Task: estimate the r2SCAN meta-GGA result for a (121) slab of orthorhombic SrNbO3.
Answer: E_surf 1.47 J m-2

Q: What does r2SCAN meta-GGA give for a (11-1) slab of monoclinic Sc6TeSe2 (space group P21/c, no. 14)?
A: The E_surf is 0.77 J m-2.

Task: estimate the r2SCAN meta-GGA result for a (102) slab of tetragonal Hg3BeSe4 (space group I-42m, no. 121).
Answer: E_surf 0.24 J m-2

Task: estimate the r2SCAN meta-GGA result for a (20-1) slab of monoclinic Hf5ZrN5 (space group C2/m, no. 12).
Answer: E_surf 1.72 J m-2

Q: What does r2SCAN meta-GGA give for the (211) surface of Rb2BaO2 (space group Pbcn)?
A: The E_surf is 0.34 J m-2.

Task: estimate the r2SCAN meta-GGA result for a (001) slab of tetragonal Ba2AsCl (space group I41/amd, no. 141).
Answer: E_surf 0.37 J m-2

Task: estimate the r2SCAN meta-GGA result for a (10-14) slab of trigonal Ti2C (space group R-3m, no. 166).
Answer: E_surf 2.04 J m-2

Task: estimate the r2SCAN meta-GGA result for the (010) surface of Ca2HfO4 (space group Pbca).
Answer: E_surf 1.20 J m-2